Computed values

* gaseous Pd(C8H12NO4)2 (C8H12NO4 has SMILES CCC(=N)C(C(=O)OC)=C([O-])OC), from the crystal with space group P21/c, Z = 4 per primitive cell: rev-vdW-DF2 permanent electric dipole moment (μ) 1.02 D, mean Pd–O bond distance 2.014 angstrom, mean Pd–N bond distance 1.955 angstrom
* adsorbate-free Rh(111), band of the bend of CH bonded to two C and Ru (mixed with the C-C stretch of CH bonded to two C and Ru; the 4th highest in wavenumber of 6 such; 2 modes per cell) at the reacting site after the step RuCp2 → Ru(C5H5)* + C5H5*, simulation cell of 1.0 nm²: r2SCAN+rVV10 (remark: such values missed their lab check in r2SCAN+rVV10; the product may have lower forms) harmonic wave number of the lowest-energy mode in the band 1010 cm^-1, harmonic frequency ω of the band's highest-frequency mode 1015 cm^-1
* a bilayer of α-In2Se3-type In2Te3 (fourfold side down) in AbBcA CaAbC stacking, sites lettered from the bottom, anions in capitals: r2SCAN+rVV10 (remark: not checked against measurements; rough, as the gap is nearly or fully closed; a layer's own planes slip at some shifts, so it may keep its form only by symmetry) top of the valence band at 0.29 of the distance from Γ to M referred to the vacuum level above -5.794 eV, layer-resolved VBM weight (layer 1, numbered bottom to top) 0.00 %, layer-resolved VBM weight (layer 2, numbered bottom to top) 100 %, conduction band edge at M with respect to the vacuum level above the slab -5.691 eV, layer-projected weight of the conduction band minimum (CBM) on layer 1 from the bottom 93 %, layer-projected weight of the conduction band minimum (CBM) on layer 2 from the bottom 7 %
* TaSi₂ (P6₂22), vacancy–boron defect pair (V_Ta–Bᵢ), in a hole beside the vacant site: DFT-r2SCAN ΔV_rel, 243-site supercell 2.3 Å³, nearest defect atom–Si distance 1.98 angstrom, B–vacancy-centre distance 2.67 angstrom, Bader charge of the B defect atom -2.43 e
* bare amorphous HfO2, surface Hf atom (bonded to 5 O, and to Cl of the adsorbate; 1.7 Å below the adsorbate-free surface's top heavy atom) beside reacted HfCl4 (split into Cl3Hf (on Hf and O) and Cl (on Hf)), coverage 0.84 per nm²: r2SCAN+rVV10 (remark: one small patch, and a learned potential made the glass; other products may be lower) distance from Hf to its nearest bonded O neighbour 1.95 angstrom, maximum Hf–O bond length 2.28 angstrom, hafnium–chlorine bond distance to the adsorbate 2.53 angstrom
* tetragonal SrTiO₃, magnesium–fluorine defect pair (Mg_Ti–F_O), charge -1, on the O site with 2 Ti at 1.96 Å and 4 Sr at 2.76 Å, atom: F with 1 Mg at 2.00 Å, 1 Ti at 2.12 Å and 4 Sr at 2.60 to 2.95 Å, part of the defect: HSE06 ΔSCF on r2SCAN geometries (remark: such values missed their lab check, which had only other elements) ΔEB(F 1s) relative to F_O (q = +1) -0.13 eV
* an extra Ni atom in amorphous Y2Si2O7, charge -1, mean over cells' lowest sites: DFT-r2SCAN (remark: a learned potential made the glass) atoms-in-molecules (AIM) charge on Ni 0.18 e, total spin moment of the cell 1 μ_B
* AlF₃, struck Al lattice atom, α-AlF₃ structure, struck atom bonded to 6 F, 176-atom cell, T = 0 K, recoil along [-0.28 1 -0.72 -0.28] (four-index hexagonal axes), 24° off the nearest bond vector, passing 0.8 Å from the F atom 1.6 Å ahead, one 74 eV recoil run: r2SCAN molecular dynamics recoil atom kinetic energy after 404.85 fs 0.43 eV
* AlN(101̄0) slab with a single H adsorbed on every top-layer N and a single NH₂ on every top-layer Al, band of the antisymmetric N-H stretch of hydrogen-bonded NH2 bonded to Al (2 modes per cell) at the reacting site after the step N-H* + N-Hf(NH2)3* → (N)2Hf(NH2)2* + NH3 (earlier: HfCl4 binds at N-H and loses Cl as HCl, then NH3 replaces the grafted group's Cl with NH2, releasing HCl (three times)), simulation cell of 0.9 nm²: rev-vdW-DF2 (remark: the product may have lower forms) intensity-weighted band centre (harmonic) 3460 cm^-1
* low quartz (SiO₂), copper–tin defect pair (Cuᵢ–Sn_Si), charge +2, spin 1/2, about C1 symmetry, nucleus: O with 1 Si at 1.67 Å, 1 Cu at 1.87 Å and 1 Sn at 2.00 Å, 1.87 Å from the atom with the most spin: DFT-HSE06 ¹⁷O isotropic hyperfine coupling constant -32.9 MHz, anisotropic ¹⁷O hyperfine coupling constant b (A∥ = a + 2b) -11.5 MHz, ¹⁷O quadrupolar coupling constant CQ 5.52 MHz, η 0.41, local spin population from Voronoi analysis 0.061 electrons, net s-electron spin within the atom's projector augmented-wave sphere 0.004 electrons
* gaseous Zr(NMe2)3(SMe)⁻, doublet, anion of: tris(dimethylamido)(methanethiolato)zirconium: ωB97X-D3(BJ) Hirshfeld α−β spin population on the methanethiolato ligand 0.12
* zinc blende AlP (F4̄3m), tantalum on the aluminum site, defects of charge +2 at 1 × 10²⁰ cm⁻³, no scattering by free electrons or holes: r2SCAN + T-matrix and Boltzmann transport (remark: this method missed its lab check on dopants that give free carriers; the defect's scattering is probably a little low) κ_lat at 300 K with boundary scattering (L = 20 nm) 9.55 W m-1 K-1, κ_lat at 300 K with boundary scattering (L = 100 nm) 16.6 W m-1 K-1, κ_lat at 300 K with boundary scattering (L = 1000 nm) 23.1 W m-1 K-1
* thermal ALD of RuAl on Al-terminated RuAl(100) from Ru(acac)2(CO)2, then AlH(CH3)2, doses: 10 Pa for 2 s then 100 Pa for 10 s, with 5 s purges, acac: acetylacetonate: a mean-field microkinetic model on r2SCAN+rVV10//rev-vdW-DF2 (worse than guessing on published processes) (remark: this model missed its lab check; the precursor already loosens a ligand as it lands; the model has no sink for the precursor's carbon, so any that stays limits growth; some by-products' volatility is assumed; the cycles deposit an excess of the co-reactant's metal, with solid Al2O3 favoured; the co-reactant alone keeps depositing its own metal) net number of Al atoms deposited per unit area per cycle at 300 °C 1.6 atoms/nm²
* amorphous indium-gallium oxide (3:1 In:Ga), In atom (bonded to 6 O; 3.60 Å from the defect) at an O vacancy (charge +2; the missing O was bonded to 2 In and 2 Ga; nearest metals Ga at 2.2 Å, Ga at 2.3 Å, In at 2.3 Å, In at 2.4 Å and Ga at 3.6 Å): LAK on r2SCAN geometries (remark: such values missed their lab check, which had only other elements; a learned potential made the glass) ¹¹⁵In nuclear quadrupole coupling constant (C_Q) 102 MHz
* one adsorbed zirconium atom at a step with a triangular microfacet (B type) on the (0001) surface of hafnium: DFT-PBEsol (remark: the same calculation in r2SCAN+rVV10 missed its lab check on barriers; the saddle is unconfirmed) energy barrier for hops parallel to the step, at its lower edge 0.133 eV
* bare Ir(111), reaction NH2* → NH* + H* (ligand's decomposition on a metal; following NH3 → NH2* + H), 1.02 nm² cell: r2SCAN+rVV10 (remark: not checked against measurements) ΔE‡ 1.09 eV, reverse activation barrier Ea(rev) 1.17 eV
* cubic La2O3 (Ia-3), Sb on La's site, on the 8a site with 6 O neighbours at a mean 2.45 Å, with the pure elements as reservoirs: r2SCAN with HSE06 band edges (remark: not checked against measurements) midgap formation energy 5.80 eV, most stable charge state with the Fermi level at midgap 2 e
* the gas-phase ion-pair formation e⁻ + NbF5(PMe3) → NbF4(PMe3)⁺ + F⁻ + e⁻: ωB97M-V//ωB97X-D3(BJ) (remark: not checked against measurements) 0 K thermochemical threshold energy 8.71 eV
* one Cr atom adsorbed on 2% biaxially tensile-strained free-standing pristine graphene: r2SCAN+rVV10 (remark: not checked against measurements; assumes that the spin changes freely) ΔE‡ for passage through the sheet, relative to the landing site 7.64 eV
* amorphous multicomponent oxide with In, Ga and Zn cations in a mole ratio of 3:2:1, O atom (bonded to 3 In; 2.95 Å from the defect) at an O vacancy holding one H (charge +1; as H on metal; the missing O was bonded to 1 In, 2 Ga and 1 Zn; nearest metals Ga at 1.9 Å, In at 2.4 Å, Zn at 2.5 Å, Ga at 2.6 Å and Ga at 3.5 Å): DFT-r2SCAN (remark: not checked against measurements; a learned potential made the glass; without the cell's charged background, about 0.2 eV higher per unit of positive charge; with the core hole its sign may differ) initial-state O 1s core-level binding energy shift relative to the O average in the defect-free film -0.08 eV, initial-state ΔBE(O 1s) vs. the same atom without the defect -0.14 eV
* gaseous BMe2(OSiMe3), name: dimethyl(trimethylsiloxy)borane: binary-encounter-Bethe (BEB) theory on G0W0 levels//ωB97X-D3(BJ) (remark: this method missed its lab check) peak value of the total electron ionisation cross-section Q_ion 22.7 Å²
* diamond cubic Si, tellurium–platinum defect pair (Te_Si–Pt_Si), charge +1, spin 1/2, about Cs symmetry, nucleus: Si with 4 Si at 2.34 to 2.36 Å, 5.92 Å from the atom with the most spin: DD-PBE0 on HSE06 geometries local spin population from Voronoi analysis 0.015 electrons
* Ga on Al's site near the interface of Al2O3 on GaN(0001), 0.9 Å into the amorphous Al2O3 from interface 2, the N face, (000-1), of GaN against Al2O3, at a site bonded to 1 N + 3 O: DFT-HSE06 (remark: one site in one model) M_tot (spin) for charge state 0 0.00 μ_B, shortest bond length of the Ga atom, to O, charge state 0 1.779 angstrom, IAO charge on the gallium atom (q = 0) 1.10 e
* one adsorbed nickel atom at a step with a triangular microfacet (B type) on the (0001) surface of magnesium: transition-state theory on PBEsol with r2SCAN+rVV10's prefactor (remark: the same calculation in r2SCAN+rVV10 missed its lab check on barriers; the adatom is metastable, as it's lower once it enters or rearranges the surface; only a scale, as the barrier is under 3 kT) k_terrace per path for hopping (T = 250 °C) 1.7e+11 s⁻¹, k_terrace per path for hopping (T = 400 °C) 3.1e+11 s⁻¹